We ran HSE06 on r2SCAN geometries on a Zn atom (neighbours O at 1.89, 1.93 and 1.99 Å; H at 1.81 Å; nearest metal Zn at 3.01 Å; 1.76 Å from the defect) at an O vacancy holding one H (charge -1; as H on metal; the missing O was bonded to 4 Zn; nearest metals Zn at 1.8 Å, Zn at 1.8 Å, Zn at 2.2 Å, Zn at 2.7 Å and Zn at 3.3 Å) in amorphous Ga-Zn mixed oxide with a molar Ga-to-Zn ratio of 1:5 (remark: such values missed their lab check; a learned potential made the glass; metals trap two of the electrons, and in HSE06 such forms are almost never as stable as charge +1; the sign means little, as η is near 1) and found that its C_Q (e²qQ/h) of ⁶⁷Zn is -19.2 MHz and its asymmetry η_Q of the quadrupole coupling tensor is 0.93. When an O atom (bonded to 4 In; 3.44 Å from the defect) at interstitial H (charge -1; as H on metal; nearest metals In at 2.0 Å, In at 2.0 Å, In at 2.7 Å, In at 3.1 Å and In at 3.2 Å) in amorphous In-Zn mixed oxide with a molar In-to-Zn ratio of 5:1 is calculated with HSE06 on r2SCAN geometries (remark: such values missed their lab check; a learned potential made the glass; usually not the lowest form at this charge; includes a lasting rearrangement of the glass), the ¹⁷O quadrupolar coupling constant C_Q is -2.59 MHz. We ran RPBE + Boltzmann transport on Pd5Sr (P6/mmm) (remark: the same calculation in r2SCAN missed its lab check) and found that its phonon-limited electrical resistivity along a at 673 K is 55.4 μΩ·cm, its c-axis phonon-limited resistivity at 673 K is 44.0 μΩ·cm and its directionally averaged electron-phonon resistivity at 673 K is 51.0 μΩ·cm. When an extra In atom in borosilicate glass with four B to 15 Si (charge +1, Fermi level at mid-gap, mean over cells' lowest sites) is calculated with r2SCAN+rVV10 on r2SCAN geometries (remark: not checked against measurements; the glass is a bond-switching model), the solution energy relative to bulk In is 0.36 eV and the solution energy relative to an isolated In atom is -2.28 eV. We ran r2SCAN molecular dynamics on one impact of a neutral 6.8 eV Xe atom on bare Pt(111) (incident at 30° from the normal, on a line that passes 0.53 Å from Pt at the top and 0.58 Å from Pt 2.3 Å below the top, slab at 0 K, depths below the host's highest atom, negative above it) (remark: one trajectory, not a mean) and found that its projectile depth in the 130.2 fs snapshot is -1.82 Å, its projectile depth in the 172.2 fs snapshot is -2.34 Å, its projectile depth in the 208.2 fs snapshot is -2.87 Å, its projectile depth in the 244.2 fs snapshot is -3.41 Å and its projectile depth in the 280.2 fs snapshot is -3.94 Å. When the gas-phase reaction SeH(OtBu) → Se + tBuOH is calculated with r2SCAN-D4//PBE0-D3(BJ) (remark: not checked against measurements; the products need a change of spin), the H_TS − H_reactants at 298 K, single step is 153.5 kJ/mol. When RuH adsorption on Ru/Si-terminated CsCl-type RuSi(110) is calculated with RPBE//rev-vdW-DF2 (remark: the same calculation in rev-vdW-DF2 missed its lab check), the E_form (ref. Ru(s), H2(g)) is 1.31 eV. When the surface reaction HCl* + O* → OH* + Cl* on the Si-terminated Mo5Si3(110) surface is calculated with harmonic transition-state theory on r2SCAN+rVV10//rev-vdW-DF2 (remark: the same calculation in rev-vdW-DF2 missed its lab check on barriers), the log10 of the forward rate constant in site⁻¹ s⁻¹ at 200 °C and unit coverages is 10.9, the log10 of the forward rate constant in site⁻¹ s⁻¹ at 300 °C and unit coverages is 11.0, the log10 of the forward rate constant in site⁻¹ s⁻¹ at 400 °C and unit coverages is 11.0 and the lg(k_rev/s⁻¹) at 300 °C, site-normalised, unit coverages is 2.1.